{"compound": "La₃Pt₂Ge₄", "space_group": "C2/m", "system": "Lu_La (site 2 of 2), 11.1% Lu doping", "method": "DFT-r2SCAN", "D(E) averaged from about 0.4 eV below to about 0.4 eV above EF [states/eV per atom]": 0.473}
{"compound": "BaMg₆Sn₂", "space_group": "P4/mmm", "system": "neutral V_Sn, calculated in a cell of 36 atoms", "method": "TASK", "D(E) averaged from about 0.4 eV below to about 0.4 eV above EF [states/eV per atom]": 0.262}